First-principles data

formula & case & method & remark & enthalpy relative to the separated reactants at 298 K [kJ/mol] \\
\hline
reactant-side complex (gas-phase oxidative addition, RhCl(CO)₂ + NH₃ → RhH(NH₂)Cl(CO)₂) & multiplicity = 1 & ωB97M-V//ωB97X-D3(BJ) & not checked against measurements & -152.6 \\
reactant-side complex (CH₃CH₂OH + SiH(NH₂)₃ → H₂ + Si(NH₂)₃(OCH₂CH₃), gas phase) & singlet; second reactant: a molecular model of a hydride on nitride; surface modeled: silicon nitride & PW6B95-D3(BJ)//ωB97X-D3(BJ) & not checked against measurements & -25.7 \\